Simulation summary

When Ta incorporated on the Hf sublattice adjacent to La incorporated on the Hf sublattice in hafnium zirconium oxide (HfZrO4) (space group #7) (polar orthorhombic phase, Hf and Zr in alternate (001) planes, charge -1, spin 1/2, about C1 symmetry, nucleus: Zr with 7 O at 2.04 to 2.26 Å, 3.45 Å from the atom with the most spin) is calculated with PBEsol on HSE06 geometries (remark: hardly checked against measurements for such a metal; the isotropic part is numerically unsure by about 3 MHz; the isotropic part lacks core polarization), the ⁹¹Zr isotropic hyperfine coupling constant is -6.99 MHz.
When Ca incorporated on the Zr sublattice in monoclinic ZrO2 (charge -1, spin 1/2, about C1 symmetry, nucleus: Zr with 7 O at 2.05 to 2.26 Å, 4.77 Å from the atom with the most spin) is calculated with r2SCAN on HSE06 geometries (remark: this charge is never the stable one; the isotropic part is numerically unsure by about 3 MHz; the isotropic part lacks core polarization; in a test radical the isotropic part was over 25% off the all-electron value), the ⁹¹Zr isotropic hyperfine coupling constant is -1.31 MHz.